Computed values

## tetramethylethylenediamine adsorbed on bare Cu(111), coverage 0.67 per nm², intact
rev-vdW-DF2 results
shortest bond from adsorbate N to surface Cu: 2.34 Å